Computed values

crystal; system; method; remark; result
clean W(110); "reaction Hf(NEtMe)4 → Hf(NEtMe)3* + NEtMe* (Hf(NEtMe)4 = tetrakis(ethylmethylamido)hafnium) at a full inhibitor layer of butanethiol (bound by BuSH → C4H9S* + ½ H2; 6.1 per nm²), less one molecule per cell,, 1.48 nm² slab cell, gas phase at 10 Pa"; transition-state theory on r²SCAN+rVV10; "not checked against measurements; from a constrained structure, not a true saddle; the final products' energy is unknown; the reference layer relaxed to a lower form; with estimated vibrations"; "log10(r_net / s⁻¹) per site at 150 °C, competing reactions neglected -84.1; log10(r_net / s⁻¹) per site at 250 °C, competing reactions neglected -69.4; log10(r_net / s⁻¹) per site at 350 °C, competing reactions neglected -59.3"
Ru(0001) surface covered by disordered RuO₂ with 3.8 OH/nm² (Ru native-oxide model); "reaction Ru(EtCp)2 → C14H17Ru* + H* (by C-H scission; Ru(EtCp)2 = bis(ethylcyclopentadienyl)ruthenium) at a full inhibitor layer of acetic acid (bound by AcOH + OH* → C2H3O2* + H2O; 3.8 per nm²), 1.57 nm² slab cell, gas phase at 10 Pa"; transition-state theory on optB88-vdW//r²SCAN+rVV10; "not checked against measurements; an unconfirmed saddle; its electronic state is in doubt; one patch of a glass that a learned potential made; the product can fall back, so it assumes a further step that takes 1 s; with estimated vibrations"; "log10(r_net / s⁻¹) per site at 150 °C, competing reactions neglected -13.0; log10(r_net / s⁻¹) per site at 250 °C, competing reactions neglected -12.6; log10(r_net / s⁻¹) per site at 350 °C, competing reactions neglected -12.9"
bare NiAl(110); "reaction MoO2Cl2 → MoOCl2* + O* at a full inhibitor layer of butanethiol (bound by BuSH → C4H9S* + ½ H2; 6.5 per nm²), less one molecule per cell,, 0.92 nm² cell, gas at 10 Pa"; transition-state theory on r²SCAN+rVV10; "not checked against measurements; from a constrained structure, not a true saddle; the adsorbed precursor is ionized, so this holds only at about one per cell; the inhibitors move aside, over an unknown barrier; the rate leaves out the wait in a deeper state, so may be far too fast; the reference layer relaxed to a lower form; the top may be a constrained point on the way into the layer; with estimated vibrations"; "log10(r_net / s⁻¹) per site at 250 °C, competing reactions neglected -1.6; log10(r_net / s⁻¹) per site at 400 °C, competing reactions neglected -1.3; log10(r_net / s⁻¹) per site at 550 °C, competing reactions neglected -1.1"
clean Mo(110); "reaction Ru(cymene)(chd) → C16H21Ru* + H* (by C-H scission; Ru(cymene)(chd) = (1,3-cyclohexadiene)(p-cymene)ruthenium), 1.12 nm² slab cell, gas phase at 10 Pa"; transition-state theory on rev-vdW-DF2//r²SCAN+rVV10; "this method missed its lab check on sticking probabilities; assumes that the H is carried off; crowded by its periodic images; the adsorbed molecule has a nearly broken bond"; "log10(r_net / s⁻¹) per site at 150 °C, competing reactions neglected -5.5; log10(r_net / s⁻¹) per site at 250 °C, competing reactions neglected -2.0; log10(r_net / s⁻¹) per site at 350 °C, competing reactions neglected 0.3; log10(r_net / s⁻¹) per site at 450 °C, competing reactions neglected 2.1"
a-Si₃N₄ with 4.3 NH₂/nm² and 4.3 NH/nm²; reaction N-H* + Y(MeCp)3 → N-Y(MeCp)2* + MeCpH (Y(MeCp)3 = tris(methylcyclopentadienyl)yttrium), 1.16 nm² slab cell, gas phase at 10 Pa; transition-state theory on HSE06-D3(BJ)//r²SCAN+rVV10; "r2SCAN+rVV10 missed its lab check on sticking probabilities; its edge-sharing tetrahedra may be unusually reactive; one patch of a glass that a learned potential made; the reference surface relaxed to a lower form; the slab has a lower form"; "log10(r_net / s⁻¹) per site at 150 °C, competing reactions neglected -0.4; log10(r_net / s⁻¹) per site at 250 °C, competing reactions neglected 1.2; log10(r_net / s⁻¹) per site at 350 °C, competing reactions neglected 0.6; log10(r_net / s⁻¹) per site at 450 °C, competing reactions neglected 0.2"
Cu₂O(100) with 5.6 μ-OH per square nanometre (modelling native copper oxide) carrying the O-MoO₂Br* from O-H* + MoO₂Br₂ → O-MoO₂Br* + HBr; reaction MoO2Br* + H2 → MoHOBr(OH)*, 1.43 nm² slab cell, gas phase at 10 Pa; transition-state theory on r²SCAN+rVV10; "not checked against measurements; a lower path may exist; the path was followed in a higher electronic state; the product can fall back, so it assumes a further step that takes 1 s; with estimated vibrations"; "log10(r_net / s⁻¹) per site at 150 °C, competing reactions neglected -14.4; log10(r_net / s⁻¹) per site at 250 °C, competing reactions neglected -13.6; log10(r_net / s⁻¹) per site at 350 °C, competing reactions neglected -13.3; log10(r_net / s⁻¹) per site at 450 °C, competing reactions neglected -13.0"
clean Rh(111); "reaction C5H14NSi* → CH2* + C4H12NSi* at a full inhibitor layer of (dimethylamino)trimethylsilane (bound by SiMe3(NMe2) → SiC5H14N* + ½ H2; 2.0 per nm²), in-plane cell area 0.99 nm²"; transition-state theory on optB88-vdW//r²SCAN+rVV10; "r2SCAN+rVV10 missed its lab check on layers' densities and losses; faster ways of decomposing weren't searched; its electronic state is in doubt; r2SCAN+rVV10's magnetism here may be an artefact; the product can fall back, so it assumes a further step that takes 1 s; the products may lie far above their lowest places; with estimated vibrations"; "log10(r_net / s⁻¹) per site at 150 °C, competing reactions neglected 3.2; log10(r_net / s⁻¹) per site at 250 °C, competing reactions neglected 2.5; log10(r_net / s⁻¹) per site at 350 °C, competing reactions neglected 2.0; log10(r_net / s⁻¹) per site at 450 °C, competing reactions neglected 1.6"
amorphous WO₃ with 4.1 × 10¹⁴ OH/cm² (model of W native oxide); "reaction O-H* + HfCl4 → O-HfCl3* + HCl at a full inhibitor layer of butylphosphonic acid (bound by BuPO3H2 + OH* → PC4H10O3* + H2O; 1.4 per nm²), 1.46 nm² slab cell, gas phase at 10 Pa"; transition-state theory on optB88-vdW//r²SCAN+rVV10; "not checked against measurements; one patch of a glass that a learned potential made; with estimated vibrations"; "log10(r_net / s⁻¹) per site at 150 °C, competing reactions neglected 3.8; log10(r_net / s⁻¹) per site at 250 °C, competing reactions neglected 3.6; log10(r_net / s⁻¹) per site at 350 °C, competing reactions neglected 3.1"
hydroxylated rutile SnO₂ (110) slab with 4.7 terminal OH/nm² and 4.7 bridging OH/nm²; reaction O-H* + MoOCl4 → O-MoCl4(OH)*, 1.29 nm² slab cell, gas phase at 10 Pa; transition-state theory on r²SCAN+rVV10; "this method missed its lab check on sticking probabilities; a lower, reacted state exists; includes a surface proton's move; other bonds change too; sensitive to the slab's thickness; the product can fall back, so it assumes a further step that takes 1 s; the saddle may be that of another motion; with estimated vibrations"; "log10(r_net / s⁻¹) per site at 150 °C, competing reactions neglected -9.1; log10(r_net / s⁻¹) per site at 250 °C, competing reactions neglected -9.1; log10(r_net / s⁻¹) per site at 350 °C, competing reactions neglected -9.8; log10(r_net / s⁻¹) per site at 450 °C, competing reactions neglected -10.4"
clean TiN(100) surface; "reaction Mo(MeCp)(CO)2(NO) → Mo(MeCp)(CO)2(NO)* (between the inhibitors; Mo(MeCp)(CO)2(NO) = dicarbonyl(methylcyclopentadienyl)(nitrosyl)molybdenum) at a full inhibitor layer of bis(dimethylamino)dimethylsilane (bound by SiMe2(NMe2)2 → SiC4H12N* + C2H6N*; 1.1 per nm²), 1.78 nm² slab cell, gas phase at 10 Pa"; transition-state theory on optB88-vdW//r²SCAN+rVV10; "not checked against measurements; from a constrained structure, not a true saddle; its electronic state is in doubt; the top may be a constrained point on the way into the layer; the top may be too high; with estimated vibrations"; "log10(r_net / s⁻¹) per site at 150 °C, competing reactions neglected -0.3; log10(r_net / s⁻¹) per site at 250 °C, competing reactions neglected -0.4; log10(r_net / s⁻¹) per site at 350 °C, competing reactions neglected -1.0"
Co native oxide surface model: wurtzite CoO(0001), 5.7 OH/nm², all bridging; reaction Mo(PhEt)2 → Mo(PhEt)* + PhEt (Mo(PhEt)2 = bis(ethylbenzene)molybdenum), 1.40 nm² slab cell, gas phase at 10 Pa; transition-state theory on HSE06-D3(BJ)//r²SCAN+rVV10; "r2SCAN+rVV10 missed its lab check on sticking probabilities; a lower path may exist"; "log10(r_net / s⁻¹) per site at 150 °C, competing reactions neglected -3.3; log10(r_net / s⁻¹) per site at 250 °C, competing reactions neglected -2.9; log10(r_net / s⁻¹) per site at 350 °C, competing reactions neglected -2.6; log10(r_net / s⁻¹) per site at 450 °C, competing reactions neglected -2.4"
amorphous MoO₃, OH coverage 4.1 nm⁻² (native MoOx model); "reaction C2H5O* + H2O → EtOH + OH* at a full inhibitor layer of ethanol (bound by EtOH + OH* → C2H5O* + H2O; 3.4 per nm²), 1.46 nm² slab cell, gas phase at 10 Pa"; transition-state theory on r²SCAN+rVV10; "this method missed its lab check on layers' densities and losses; one patch of a glass that a learned potential made; the loss may only thin the layer"; "log10(r_net / s⁻¹) per site at 150 °C, competing reactions neglected -2.5; log10(r_net / s⁻¹) per site at 250 °C, competing reactions neglected -2.0; log10(r_net / s⁻¹) per site at 350 °C, competing reactions neglected -1.6; log10(r_net / s⁻¹) per site at 450 °C, competing reactions neglected -1.3"
OH-covered m-HfO₂(-111) (terminal hydroxyls: 2.3 nm⁻², bridging hydroxyls: 2.3 nm⁻²); "reaction O-H* + HfCl4 → O-HfCl3* + HCl at a full inhibitor layer of butanethiol (bound by BuSH + OH* → C4H9S* + H2O; 3.8 per nm²), 1.31 nm² slab cell, gas phase at 10 Pa"; transition-state theory on HSE06-D3(BJ)//r²SCAN+rVV10; "not checked against measurements; from a constrained structure, not a true saddle; other bonds change too; the true top may be higher; with estimated vibrations"; "log10(r_net / s⁻¹) per site at 150 °C, competing reactions neglected -7.4; log10(r_net / s⁻¹) per site at 250 °C, competing reactions neglected -5.7; log10(r_net / s⁻¹) per site at 350 °C, competing reactions neglected -5.0"
hydroxylated wurtzite ZnO(0001) (5.6 bridging OH/nm²); "reaction HfCl4 → HfCl3* + Cl* at a full inhibitor layer of (dimethylamino)trimethylsilane (bound by SiMe3(NMe2) + H* → SiC3H9* + C2H7N; 2.8 per nm²), 1.44 nm² slab cell, gas phase at 10 Pa"; transition-state theory on rev-vdW-DF2//r²SCAN+rVV10; "not checked against measurements; a product has no bond to the surface, and might desorb; a surface atom is drawn up, over an unknown barrier; the polar slab has an unscreened field; the product can fall back, so it assumes a further step that takes 1 s; with estimated vibrations"; "log10(r_net / s⁻¹) per site at 150 °C, competing reactions neglected -14.0; log10(r_net / s⁻¹) per site at 250 °C, competing reactions neglected -11.6; log10(r_net / s⁻¹) per site at 350 °C, competing reactions neglected -10.3"
bare Ru(0001); "reaction HfCp2Me2 → Hf(C5H5)Me2* + C5H5* (HfCp2Me2 = bis(cyclopentadienyl)dimethylhafnium) at a full inhibitor layer of butanethiol (bound by BuSH → C4H9S* + ½ H2; 5.7 per nm²), 1.57 nm² cell, gas at 10 Pa"; transition-state theory on optB88-vdW//r²SCAN+rVV10; "not checked against measurements; a surface atom is drawn up, over an unknown barrier; from a constrained structure, not a true saddle; the final products' energy is unknown; with estimated vibrations"; "log10(r_net / s⁻¹) per site at 150 °C, competing reactions neglected -68.7; log10(r_net / s⁻¹) per site at 250 °C, competing reactions neglected -56.2; log10(r_net / s⁻¹) per site at 350 °C, competing reactions neglected -47.7"
methylated amorphous SiO₂ as a model for SiOCH, with 2.8 Si–CH₃ nm⁻² and 1.4 OH nm⁻²; "reaction O-[C3H9Si]* + Ni(dmap)2 → O-Ni(dmap)* + [C3H9Si]dmap (Ni(dmap)2 = bis(1-dimethylamino-2-propoxo)nickel) at a full inhibitor layer of (dimethylamino)trimethylsilane (bound by SiMe3(NMe2) + H* → SiC3H9* + C2H7N; 0.7 per nm²), 1.45 nm² slab cell, gas phase at 10 Pa"; transition-state theory on r²SCAN+rVV10; "not checked against measurements; an unconfirmed saddle; one patch of a glass that a learned potential made; the separated products may be too high; the slab may have a lower form; with estimated vibrations"; "log10(r_net / s⁻¹) per site at 150 °C, competing reactions neglected -17.9; log10(r_net / s⁻¹) per site at 250 °C, competing reactions neglected -14.7; log10(r_net / s⁻¹) per site at 350 °C, competing reactions neglected -12.6"
Si(100)-(2×1) with H-Si-Si-H surface dimers (one H per dimer atom); reaction MoO2Cl2 → MoOCl2* + O*, 1.18 nm² slab cell, gas phase at 10 Pa; transition-state theory on r²SCAN+rVV10; "this method missed its lab check on sticking probabilities; a lower, reacted state exists; a spin crossing wasn't calculated; a structure isn't fully relaxed; the path was followed in a higher electronic state; the product can fall back, so it assumes a further step that takes 1 s; with estimated vibrations"; "log10(r_net / s⁻¹) per site at 150 °C, competing reactions neglected -9.1; log10(r_net / s⁻¹) per site at 250 °C, competing reactions neglected -7.4; log10(r_net / s⁻¹) per site at 350 °C, competing reactions neglected -6.2; log10(r_net / s⁻¹) per site at 450 °C, competing reactions neglected -5.9"
clean Cu(111); "reaction Hf(NMe2)4 → Hf(NMe2)3* + NMe2* (Hf(NMe2)4 = tetrakis(dimethylamido)hafnium) at a full inhibitor layer of 1,3-diisopropylimidazol-2-ylidene (bound by IiPr → IiPr*; 1.3 per nm²), 1.48 nm² slab cell, gas phase at 10 Pa"; transition-state theory on r²SCAN+rVV10; "not checked against measurements; an unconfirmed saddle; the inhibitors move aside, over an unknown barrier; the product can fall back, so it assumes a further step that takes 1 s; with estimated vibrations"; "log10(r_net / s⁻¹) per site at 150 °C, competing reactions neglected -26.8; log10(r_net / s⁻¹) per site at 250 °C, competing reactions neglected -25.2; log10(r_net / s⁻¹) per site at 350 °C, competing reactions neglected -24.1"
2×1 reconstruction of the Si₀.₅Ge₀.₅ (100) surface terminated with one chlorine per dimerized atom; reaction Cl* + Si3H8 → H* + SiH(SiH3)2Cl, 1.22 nm² slab cell, gas phase at 10 Pa; transition-state theory on rev-vdW-DF2//r²SCAN+rVV10; "this method missed its lab check on sticking probabilities; one random arrangement of the alloy"; "log10(r_net / s⁻¹) per site at 150 °C, competing reactions neglected -14.2; log10(r_net / s⁻¹) per site at 250 °C, competing reactions neglected -11.8; log10(r_net / s⁻¹) per site at 350 °C, competing reactions neglected -10.0; log10(r_net / s⁻¹) per site at 450 °C, competing reactions neglected -8.8"
amorphous Al₂O₃ film surface with an areal OH density of 7.2/nm²; "reaction O-H* + AlMe2(OiPr) → O-AlMe2* + iPrOH (AlMe2(OiPr) = isopropoxodimethylaluminium) at a full inhibitor layer of aniline (bound by aniline + OH* → C6H6N* + H2O; 4.5 per nm²), less one molecule per cell,, 1.11 nm² slab cell, gas phase at 10 Pa"; transition-state theory on optB88-vdW//r²SCAN+rVV10; "not checked against measurements; from a constrained structure, not a true saddle; one patch of a glass that a learned potential made; the slab has a lower form; the top may be a constrained point on the way into the layer; with estimated vibrations"; "log10(r_net / s⁻¹) per site at 150 °C, competing reactions neglected -7.8; log10(r_net / s⁻¹) per site at 250 °C, competing reactions neglected -7.4; log10(r_net / s⁻¹) per site at 350 °C, competing reactions neglected -7.2"